Calculated properties

Task: estimate the r²SCAN+rVV10 result for EtSH adsorbed on bare Re(0001) (coverage 0.95 per nm², intact) (remark: at best metastable, as a reacted form is lower in r2SCAN+rVV10).
Answer: shortest bond length between an S atom of the adsorbate and an Re atom of the surface 2.37 angstrom, largest Δr(S–H) upon adsorption 0.023 angstrom and largest Δr(S–C) upon adsorption 0.016 angstrom